| compound | symmetry | system | theory | remark | γ_surf [J/m²] |
|---|---|---|---|---|---|
| Ag5Sc6 | Immm | (012) facet | DFT (r2SCAN) | - | 1.26 |
| Mo2SiAs | P-6m2 | (11-23) facet | DFT (r2SCAN) | - | 2.16 |
| SnHfO4 | P21/c | (211) facet | DFT (r2SCAN) | - | 1.46 |
| Ag2GaBTe4 | I-4 | (101) surface | DFT (r2SCAN) | - | 0.28 |
| BF12SOClC2 | P1 | (101) facet | r2SCAN+D4 | - | 0.05 |
| GaAgGeSe4 | I-4 | (001) facet | r2SCAN+rVV10 | - | 0.39 |
| K6O | P-3m1 | (01-12) surface | DFT (r2SCAN) | perhaps lowered by a distortion | 0.09 |
| Ca5Ge2N6 | C2/m | (11-1) surface | DFT (r2SCAN) | - | 0.84 |
| AgMg2B3 | Cmcm | (130) facet | DFT (r2SCAN) | - | 1.44 |
| CrFeO3 | R3c | (01-12) facet | r2SCAN+U | - | 1.51 |
| MgNaBr3 | Pnma | (121) facet | DFT (r2SCAN) | - | 0.24 |
| Tl3AsTe3 | P213 | (210) facet | r2SCAN+rVV10 | - | 0.36 |